First-principles data

LAK on r2SCAN geometries predicts that an O atom (neighbours Ga at 1.81 Å (which has 4 O), In at 2.17 Å (5 O), In at 2.21 Å (6 O); 3.6 Å from the defect) at an O vacancy with one H 4.1 Å away (charge 0; as H on metal; the missing O was bonded to 2 In, 1 Ga and 1 Zn; the metals nearest to the vacant site are In at 1.9 Å, In at 2.1 Å, Zn at 2.2 Å, Ga at 3.3 Å and Ga at 3.4 Å) in amorphous InGaZnO<sub>4</sub> (remark: a learned potential made the glass; it may ionize in a larger cell; this form is never the stable one in HSE06) has a net s spin on the atom (in its PAW sphere) of 0.007 electrons and a net p spin on the atom (in its PAW sphere) of 0.058 electrons.

DD-PBE0 on HSE06 geometries gives interstitial Mn in zinc-blende SiGe (space group F-43m) (an ordered alloy, charge +1, spin 2, about C3v symmetry, nucleus: Si with 4 Ge at 2.39 to 2.46 Å and 1 Mn at 2.52 Å, 2.52 Å from the atom with the most spin, mean of 3 alike) a net spin on the atom (in its Voronoi cell) of 0.044 electrons.

r2SCAN on HSE06 geometries gives Mo substituting for Al (Mo<sub>Al</sub>) in α-Al<sub>2</sub>O<sub>3</sub> (charge +1, spin 1, about C1 symmetry, nucleus: O with 3 Al at 1.85 to 2.01 Å and 1 Mo at 1.99 Å, 1.99 Å from the atom with the most spin) (remark: in a test radical the isotropic part was over 25% off the all-electron value) an isotropic ¹⁷O hyperfine coupling a of -4.95 MHz and an axial ¹⁷O hyperfine coupling b (A∥ = a + 2b) of 3.08 MHz.

rev-vdW-DF2 gives Pd in place of one Si atom 6.1 Å below the Si-terminated CoSi2(111) surface (remark: this method missed its lab check on pure metals; the thin clean slab is slightly more stable with its upper planes slid) a substitution energy (Pd taken from solid Pd, Si returned to solid Si) of 0.77 eV.